Calculated properties

According to PET-MAD-S 1.6 (machine-learned potential), orthorhombic IrAsS (No. 31) has an incompressibility of 152 GPa.